At the RPBE on r2SCAN geometries level, W-site Y in amorphous W36Si14N50 (averaged over sites) (remark: not checked against measurements; a learned potential made the glass; sites were chosen for an easy hop of the host's atom) shows an E_m into a neighbouring V_W of 1.01 eV. At the PBEsol level, (Mg, Zr)-codoped w-AlN with Mg on 8.33% and Zr on 8.33% of cation sites ((0001)-oriented film at 0% epitaxial strain, biaxial, one Al40Mg4Zr4N48 special quasirandom structure, uniform switching through the hexagonal layered (h-BN-type) phase) (remark: not checked against measurements) shows an energy barrier to polarisation reversal, ΔE_b of 288.0 meV per formula unit, a relative energy of the reversed state (initial state = 0, dopants not redistributed) of 3.6 meV per formula unit and a half the switched polarization along c of 122.5 μC/cm2. At the LAK on r2SCAN+rVV10 geometries level, γ-InSe (R3m) with Cd on 3.12% of the In sites (5.3×10²⁰ cm⁻³) (bulk layered crystal, periodic array of neutral dopants, site beside 3 Se and 1 In (in its layer's lower half, along z), at the undoped r2SCAN+rVV10 lattice, site symmetry 3m, no spin-orbit coupling) (remark: the same calculation in HSE06 missed its lab check; another form is close in energy, and other methods may prefer it) shows a computed change in E_g on adding as many holes to the undoped host in jellium of 0.011 eV, an absorption-edge upshift ΔE (undoped host + jellium, same hole concentration p) of 0.608 eV, an optical effective mass of the undoped host with the same number of holes in a jellium background of 0.562 m₀ and an unscreened plasma frequency ħω_p (undoped host, same hole density, compensating jellium) of 1.14 eV. At the r2SCAN+rVV10 level, the band of the Si-H stretch of SiH2 bonded to three Ir (the lower in wavenumber of 2 such; one mode per cell) at the reacting site before the step SiH3* → SiH2* + H* (earlier: SiH4 dissociates at its bond to H) on pristine Ir(111) (cell area 1.0 nm²) (remark: such values missed their lab check in r2SCAN+rVV10; one H had left the Si atom beforehand, which the equation doesn't show) shows a harmonic normal-mode frequency of 2120 1/cm, a ν_anh (Morse estimate) of 2038 1/cm and a harmonic wavenumber with deuterium substituted for hydrogen of 1522 1/cm. At the r2SCAN+rVV10//rev-vdW-DF2 level, the loss of one H atom from adsorbed H2O to the Rh(111) surface, leaving OH* and H*, at a PF3 precoverage of 3.0 per nm² (surface cell area 1.01 nm²) (remark: not checked against measurements; the slab's lower magnetic state isn't used) shows a reaction energy with each species adsorbed separately of -0.09 eV. According to LDA, vacancy-compensated Gd-doped Pca2₁ HfO2, Gd on 12.5% of cation sites and vacancies on 3.12% of O sites ((111) film with ε_xx = ε_yy = 0% in the film plane, one quasirandom Hf28Gd4O62 supercell, monodomain, index 1 for the long axis, index 3 for the polarization direction relative to fluorite) (remark: not checked against measurements) has a stiffness tensor element c11 of 354 GPa, a stiffness tensor element c22 of 389 GPa, a stiffness tensor element c33 of 390 GPa, a stiffness tensor element c23 of 140 GPa, a stiffness tensor element c13 of 129 GPa and a stiffness tensor element c12 of 156 GPa. At the r2SCAN+rVV10 level, Ca on Pb's site in galena (PbS) [Fm-3m] shows a QTAIM charge of the Ca atom with the defect in the 0 charge state of 1.52 e. At the DD-PBE0 on HSE06 geometries level, Nb on Si's site in 4H-SiC [P63mc] (4H polytype, charge 0, spin 1/2, on the quasi-cubic site of Si, about C1 symmetry, nucleus: Si with 4 C at 1.85 to 1.89 Å, 3.11 Å from the atom with the most spin) (remark: not fully relaxed) shows a spin density integrated over the atom's Voronoi cell of 0.014 electrons. At the HSE06 level, N on O's site with added F near the interface of amorphous HfO2 on amorphous In2O3 (2.3 Å into the amorphous In2O3 from interface 1) (remark: one site in one model; shallow levels aren't counted; includes a wider rearrangement of the stack) shows an energetically favored charge state with the Fermi level at the top of the valence band of amorphous In2O3 of 6 e and a defect charge state with the Fermi level at the conduction band edge of amorphous In2O3 of 3 e. At the RPBE//rev-vdW-DF2 level, the reaction Ni(Me-amd)2* → Ni(CH3NC(CH3)NCH2)(Me-amd)* + H* on Ni/Si-terminated NiSi(111) precovered with 7.8 Ni per nm² (1.54 nm² cell, Me-amd: N,N'-dimethylacetamidinate) (remark: the surface itself rearranges) shows an energy barrier for the surface reaction from the adsorbed initial state of 1.25 eV, a transition-state energy referenced to the vapor-phase reactant of -1.10 eV and a transition-state destabilisation relative to the clean surface, both energies referenced to the gas (positive = less stable) of -0.14 eV. At the r2SCAN+rVV10 level, a single W adatom on Mo(110) with Zn in a quarter of its top layer (remark: the added element's arrangement is assumed) shows an exchange-reaction energy with a surface atom of -1.742 eV. According to PBE0-D3(BJ)/SMD//B3LYP-D4, F⁻-mediated splitting of MoO2(OH)-OMoO2OH (MoO3 model cluster) at its Mo–O bond under aqueous conditions (explicit solvation +1 H₂O, etchant 1 mol·L⁻¹, initial binding of the incoming group at the metal) (remark: this method missed its lab check; includes the metal's uptake of water; the metal may hold too few waters; with so few waters the separated reactants lie too high, so the etchant seems too reactive; forms with a further bridge, which can be much lower, were left out) has a Gibbs free energy of the reactant complex relative to the separated reactants at 25 °C of -68.3 kJ/mol, a Gibbs free energy of the first transition state (Mo-F bond formation and H transfer) relative to the separated reactants at 25 °C of -52.9 kJ/mol, a Gibbs energy with respect to the infinitely separated reactants of the intermediate with the bond intact and a new group other than water coordinated to the metal at 25 °C of -71.2 kJ/mol, a G_rel of the second TS (Mo–O bond rupture with 2 H transfers, 25 °C, isolated reactants = 0) of -47.4 kJ/mol and a ΔG_PC relative to isolated reactants (T = 25 °C) of -64.0 kJ/mol. According to r2SCAN on HSE06 geometries, Zn on Y's site in cubic Y2O3 [Ia-3] (charge +1, spin 1, on the Y site with 6 O at a mean 2.28 Å, about C2 symmetry, nucleus: O with 3 Y at 2.26 to 2.36 Å, with the most spin, mean of 2 alike) (remark: a lower, rearranged state exists) has a ¹⁷O quadrupole coupling constant of -13.1 MHz and a spin density integrated over the atom's Voronoi cell of 0.730 electrons. According to r2SCAN+rVV10, the band of the Al-N stretch of NH2 bonded to Al (one mode per cell) on NH2/H-terminated AlN(10-10) (one NH2 on each surface Al, one H on each surface N) (cell area 0.9 nm²) has a ⟨d⟩ of the stretching bonds of 1.829 Å, an axial component of the bond's Cartesian interatomic force constant of 15.5 eV/Å² and a share of the assigned vibration in the band of 76 %. According to r2SCAN, an interstitial Fe atom (Fe_{i}) in TaSi2 [P6_222] (remark: not checked against measurements) has a dissolution energy of Fe, referenced to bulk Fe of 1.99 eV. At the HSE06 level, a near-interfacial O_i defect in a heterostructure of a-Al2O3 on bixbyite In2O3(001) (2.7 Å into the amorphous Al2O3 from interface 2, bonded to 1 Al + 1 In + 1 O at charge +2, bonded to 2 Al + 2 In at charge -2, Fermi level at the VBM of bixbyite In2O3, against O2 molecules) (remark: one site in one model; not converged with the cell's size; its depth differs with its charge; not checked against measurements) shows an E_f (q = +2) of -1.75 eV.